Crystal & System & Theory & Remark & Result \\
\hline
interstitial F in amorphous Ga-Zn oxide (Ga:Zn = 2:1) & at a site where it rests at charge -1 as a fluoride ion, with F bonded to Zn at 2.05 Å, Zn at 2.09 Å, Zn at 2.29 Å, Zn at 2.33 Å, Fermi level at the conduction band minimum, against ½F2 & HISS & a learned potential made the glass; not checked against measurements; one site in one model; includes a lasting rearrangement of the glass & formation energy in charge state -1 -4.27 eV \\
O-vacancy defect close to the Al2O3 (amorphous)/SnO(001) heterointerface & 7.6 Å into the SnO from interface 2, at a site bonded to 4 Sn, Fermi level at the VBM of SnO, against O2 molecules & r2SCAN+rVV10 & one site in one model; not converged with the cell's size; not checked against measurements & defect formation energy in charge state +2 4.99 eV \\
Ga vacancy near the interface of a SiO2 layer on a GaN(1-100) substrate & 6.2 Å into the GaN from interface 2, at a site bonded to 4 N, Fermi level at the VBM of GaN, against α-Ga & DFT-HSE06 & one site in one model; a hybrid's energy for a metal is a doubtful reference; not checked against measurements & defect formation energy in charge state 0 7.85 eV; defect formation energy in charge state -1 9.26 eV; defect formation energy in charge state -2 11.21 eV; defect formation energy in charge state -3 13.62 eV \\
SiH3SiHSiH3/Si-terminated Mo3Si(110) with an Cl precoverage of 8.9 nm⁻² & surface cell area 1.35 nm² & RPBE//rev-vdW-DF2 & the same calculation in rev-vdW-DF2 missed its lab check on clean surfaces; the layer rearranges into a higher form than its reference, and a lower one may exist & formation energy relative to SiH4(g) and H2(g) 2.39 eV \\
NH2 adsorbed on Sc/Si-terminated ScSi(010) (axes c < a < b) & - & RPBE//rev-vdW-DF2 & the same calculation in rev-vdW-DF2 missed its lab check & formation energy relative to NH3(g) and H2(g) -1.01 eV \\
atomic H adsorbed on Ir(111) precovered with 6.2 CN per nm² & 1.61 nm² cell & optB88-vdW//rev-vdW-DF2 & the same calculation in rev-vdW-DF2 missed its lab check on clean surfaces; the search may have missed a lower arrangement of the layer & formation energy with H2(g) as the reference state -0.28 eV \\
an O vacancy near the interface of amorphous Al2O3 on bixbyite In2O3(001) & 2.5 Å into the bixbyite In2O3 from interface 2, at a site bonded to 4 In, Fermi level at the VBM of bixbyite In2O3, against O2 molecules & DFT-r2SCAN & one site in one model; not checked against measurements & defect formation energy in charge state +2 0.36 eV; defect formation energy in charge state +1 2.25 eV; defect formation energy in charge state 0 4.28 eV \\
near-interface V_N, SiO2 on the polar faces of Al0.25Ga0.75N & 0.7 Å into the Al0.25Ga0.75N from interface 2, the N face, (000-1), of Al0.25Ga0.75N against SiO2, at a site bonded to 1 Al + 2 Ga + 1 Si, Fermi level at the VBM of Al0.25Ga0.75N, against N2 molecules & HISS & one site in one model; the defect moves or rebonds away from this site; includes a wider rearrangement of the stack; not checked against measurements & defect formation energy in charge state +3 -3.67 eV \\
Ru(acac) adsorbed on Al/Ru-terminated RuAl(110) & acac: acetylacetonate & r2SCAN+rVV10//rev-vdW-DF2 & the same calculation in rev-vdW-DF2 missed its lab check; the slab's lower magnetic state isn't used & E_form using solid Ru and CH4, H2O and H2 gases as references 5.47 eV \\
Ge vacancy near the SiO2/Si0.5Ge0.5(001) interface (Si0.5Ge0.5 strained to Si) & 4.9 Å into the Si0.5Ge0.5 from interface 2, site bonded to 2 Ge + 2 Si, EF at the Si0.5Ge0.5 VBM, vs. Ge & DFT-r2SCAN & one site in one model; a nearby site is lower; a lower state of another sort isn't counted; the defect moves or rebonds away from this site; not checked against measurements & defect formation energy in charge state -2 3.49 eV \\
CHCCHCH2CHC(ads) on Pt(111) & - & r2SCAN+rVV10//rev-vdW-DF2 & the same calculation in rev-vdW-DF2 missed its lab check & formation energy relative to CH4(g) and H2(g) 6.06 eV \\
CH3CHI on EtCp-precovered Ru(0001) (1.9 EtCp/nm²) & surface cell area 1.59 nm² & r2SCAN+rVV10//rev-vdW-DF2 & the same calculation in rev-vdW-DF2 missed its lab check on clean surfaces & E_form (ref. CH4(g), HI(g), H2(g)) 2.20 eV \\
interstitial oxygen in amorphous indium gallium zinc oxide (In:Ga:Zn = 1:2:1) & at a site where it rests at charge 0 as a peroxide ion, with O bonded to Ga at 1.91 Å, Zn at 1.94 Å, and O bonded to Ga at 1.87 Å, Fermi level at the conduction band minimum, against ½O2 & DFT-r2SCAN & a learned potential made the glass; not checked against measurements, and a related check on crystals missed; one site in one model; includes a lasting rearrangement of the glass & formation energy in charge state -2 -1.16 eV \\
CH2 adsorbed on Al-terminated Al3Ti(110) precovered with 12.1 C per nm² & 1.4 nm² cell & r2SCAN+rVV10//rev-vdW-DF2 & the same calculation in rev-vdW-DF2 missed its lab check on clean surfaces; the surface itself rearranges; the layer rearranges into a lower form than its reference; an adsorbed state may be short-lived; the search may have missed a lower arrangement of the layer; may include a further rebuilding of the surface & formation energy relative to CH4(g) and H2(g) -0.65 eV; change in E_ads with respect to the pristine surface (positive = less strongly bound) -1.54 eV \\
OH on Rh(211) in the presence of preadsorbed Cp (1.7 × 10¹⁴ cm⁻²) & surface cell area 1.78 nm² & r2SCAN+rVV10//rev-vdW-DF2 & the same calculation in rev-vdW-DF2 missed its lab check on clean surfaces; the search may have missed a lower arrangement of the layer; the slab's lower magnetic state isn't used & formation energy relative to H2O(g) and H2(g) -0.67 eV \\
interstitial H near the interface of ZrO2/SiO2 on Si(001) & 2.4 Å into the amorphous ZrO2 from interface 2, the first interface of SiO2 with ZrO2, bonded to 1 O at charge +1, bonded to 2 Zr at charge -1, Fermi level at the VBM of Si, against H2 molecules & DFT-r2SCAN & one site in one model; not converged with the cell's size; not checked against measurements & defect formation energy in charge state +1 -0.29 eV \\
O vacancy near the amorphous Al2O3/β-Ga2O3(-201) interface & 3.4 Å into the amorphous Al2O3 from interface 1, at a site bonded to 3 Al, Fermi level at the VBM of β-Ga2O3, against O2 molecules & HISS & one site in one model; not checked against measurements & defect formation energy in charge state +1 1.81 eV; defect formation energy in charge state 0 6.21 eV \\
O on C's site near the interface of SiO2 on the polar faces of 4H-SiC & 6.2 Å into the 4H-SiC from interface 2, the C face, (000-1), of 4H-SiC against SiO2, at a site bonded to 4 Si, Fermi level at the VBM of 4H-SiC, against O2 molecules and graphite & DFT-HSE06 & one site in one model; not checked against measurements & defect formation energy in charge state +2 -4.09 eV; defect formation energy in charge state +1 -2.01 eV; defect formation energy in charge state 0 0.37 eV \\
Ru(cyclo[CCHCHCHCH]) adsorbed on Ru/Si-terminated CsCl-type RuSi(110) precovered with 14.4 Si per nm² & 0.97 nm² cell & optB88-vdW//rev-vdW-DF2 & the same calculation in rev-vdW-DF2 missed its lab check on clean surfaces; the surface itself rearranges; the layer rearranges into a higher form than its reference, and a lower one may exist; an adsorbed state may be short-lived & ΔEf (vs. Ru(s), CH4(g), H2(g)) 5.27 eV; change in E_ads with respect to the pristine surface (positive = less strongly bound) -1.03 eV \\
CH3CHCHC adsorbed on Si/Ti-terminated C54-TiSi2(131) (axes a < b < c) & - & optB88-vdW//rev-vdW-DF2 & the same calculation in rev-vdW-DF2 missed its lab check & formation energy relative to CH4(g) and H2(g) 2.88 eV \\
interstitial hydrogen in low-density amorphous InGaZnO4 (5.53 g/cm³) & mean of 6 sites, hydroxyl O bonded to 1 Ga + 2 Zn, EF = E_CBM, relative to ½H2 & DFT-HSE06 & a learned potential made the glass; not checked against measurements & formation energy in charge state +1 -0.59 eV \\
CHNH adsorbed on Al-terminated Ni2Al3(10-11) & - & RPBE//rev-vdW-DF2 & the same calculation in rev-vdW-DF2 missed its lab check & E_form (ref. CH4(g), NH3(g), H2(g)) 0.89 eV \\
O_N near the Al2O3/GaN(0001) interface & 6.1 Å into the GaN from interface 2, the N face, (000-1), of GaN against Al2O3, at a site bonded to 4 Ga, Fermi level at the VBM of GaN, against O2 molecules and N2 molecules & HISS & one site in one model; not checked against measurements & defect formation energy in charge state +1 -4.54 eV \\
H_O (one H in an O vacancy) in amorphous In2O3, modelled in 150-atom cells & site mean, EF set to the CBM, μ values = ½E(O2) and ½E(H2) & HSE06 (relaxed in HSE06) & a learned potential made the glass; not checked against measurements & formation energy in charge state +1 2.30 eV \\
V_O defect in the interface region of a-HfO2 on a-Al2O3 & 0.1 Å from interface 1 in a-Al2O3, coordinated by 1 Al and 2 Hf, EF at the a-HfO2 VBM, chemical potential referenced to O2 molecules & HISS & one site in one model; a nearby site is lower; a lower state of another sort isn't counted; not checked against measurements & defect formation energy in charge state +1 2.54 eV \\
SiH2CH3 adsorbed on Ni/Si-terminated NiSi(111) precovered with 8.6 CO per nm² & 1.16 nm² cell & r2SCAN+rVV10//rev-vdW-DF2 & the same calculation in rev-vdW-DF2 missed its lab check on clean surfaces; the surface itself rearranges; the layer rearranges into a higher form than its reference, and a lower one may exist & E_form (ref. CH4(g), SiH4(g), H2(g)) 0.09 eV; change in E_ads with respect to the pristine surface (positive = less strongly bound) 0.89 eV \\
CH3NC(CH3)NCH adsorbed on Al-terminated NiAl(100) & - & rev-vdW-DF2 & this method missed its lab check & E_form (ref. CH4(g), NH3(g), H2(g)) 2.89 eV \\
CH2CCHC adsorbed on Si-terminated HfSi(210) (axes b < c < a) & - & RPBE//rev-vdW-DF2 & the same calculation in rev-vdW-DF2 missed its lab check & formation energy relative to CH4(g) and H2(g) 5.62 eV \\
Cl occupying the oxygen site in amorphous 3:1:1 In-Ga-Zn oxide & O site, pre-defect bonds to In of 2.06/2.06/2.17 Å, EF = EC, vs. ½Cl2 and ½O2 & DFT-HSE06 & a learned potential made the glass; not checked against measurements; one site in one model & formation energy in charge state +1 0.78 eV \\
O vacancy near the interface of orthorhombic Hf0.5Zr0.5O2(100) on amorphous Al2O3 & 3.3 Å into the orthorhombic Hf0.5Zr0.5O2 from interface 1, at a site bonded to 1 Hf + 2 Zr, Fermi level at the VBM of orthorhombic Hf0.5Zr0.5O2, against O2 molecules & HISS & one site in one model; not checked against measurements & defect formation energy in charge state +2 -2.60 eV; defect formation energy in charge state +1 1.83 eV; defect formation energy in charge state 0 6.79 eV; defect formation energy in charge state -1 12.75 eV; defect formation energy in charge state -2 18.67 eV \\
Al(CH3O)Cl adsorbed on Al-terminated D023-ZrAl3(110) & - & rev-vdW-DF2 & this method missed its lab check & formation energy relative to Al(s), CH4(g), H2O(g), HCl(g) and H2(g) -2.48 eV \\
SiH2I adsorbed on Si-terminated NbSi2(10-12) precovered with 16.3 F per nm² & 1.53 nm² cell & optB88-vdW//rev-vdW-DF2 & the same calculation in rev-vdW-DF2 missed its lab check on clean surfaces; the surface itself rearranges; the layer rearranges into a higher form than its reference, and a lower one may exist; an adsorbed state may be short-lived; the layer has a lower arrangement that the search missed; may include a further rebuilding of the surface & E_form (ref. SiH4(g), HI(g), H2(g)) -0.56 eV \\